Simulation summary

Calculations on a wurtzite-type Al0.67Sc0.33N(0001) capacitor with Si-terminated NiSi2(111) electrodes at zero bias (8 cation planes thick, ordered alloy with zigzag chains of the rarer cation, fluorite-type NiSi2 strained to fit the film, abrupt single-domain model, polarized from bottom to top, with one N vacancy in the outermost layer at the top interface, one per 83 Å², neutral cell, planes counted from the interface that the polarization points away from) with r2SCAN+rVV10 (remark: not checked against measurements) yield a defect-induced band-edge shift in cation plane 7 (referenced to EF) of -0.39 eV and a defect-induced band-edge shift in cation plane 8 (referenced to EF) of -0.27 eV.